Calculated properties

Ta2NbBr7 (I4/mmm, #139); r2SCAN meta-GGA; ε_∞ (r2SCAN): 5.15
perovskite SrHfS3 (Pnma); r2SCAN meta-GGA; ε_∞ (r2SCAN): 7.35
MgHfN2 (R-3m, #166); r2SCAN meta-GGA; ε_∞ (r2SCAN): 7.16
SrSb2O4 (C2, #5); r2SCAN meta-GGA; ε_∞ (r2SCAN): 4.12
KReO4 (I41/a); r2SCAN meta-GGA; ε_∞ (r2SCAN): 2.72
Rb2Pb3O7 (C2/m); r2SCAN meta-GGA; ε_∞ (r2SCAN): 5.20
CsAu3S2 (Cmcm, #63); r2SCAN meta-GGA; ε_∞ (r2SCAN): 5.17
NaAcO2 (Pnma, #62); r2SCAN meta-GGA; ε_∞ (r2SCAN): 3.51
defect chalcopyrite mercury indium selenide; r2SCAN meta-GGA; ε_∞ (r2SCAN): 7.70
SrLuCuTe3 (Cmcm, #63); r2SCAN meta-GGA; ε_∞ (r2SCAN): 8.10
SiBO3F (R3, #146); r2SCAN meta-GGA; ε_∞ (r2SCAN): 1.48
Li4NF (P4/nbm, #125); r2SCAN meta-GGA; ε_∞ (r2SCAN): 3.54